## AlNbO4 (C2/c), (010) surface, 10.1 Å film
DFT (r2SCAN) results
surface formation energy: 1.68 J/m²

## Pd4CuSn (010) surface (C2/m, monoclinic), t_film = 12.9 Å
MACE-MPA-0 (machine-learned potential) results
surface formation energy: 1.30 J/m²